Computed values

crystal	case	method	remark	C_Q(¹⁷O) [MHz]
InGaZnO4 (amorphous, low density, 5.53 g/cm³)	O atom (bonded to 1 In, 1 Ga and 2 Zn; to 1 In, 1 Ga and 1 Zn without the defect; 3.66 Å from the defect) at interstitial H (charge -1; as H on metal; nearest metals Ga at 1.7 Å, Ga at 2.0 Å, Zn at 2.9 Å, Ga at 2.9 Å and Ga at 3.4 Å)	HSE06 on r²SCAN geometries	such values missed their lab check; a learned potential made the glass; usually not the lowest form at this charge; includes a lasting rearrangement of the glass	-4.52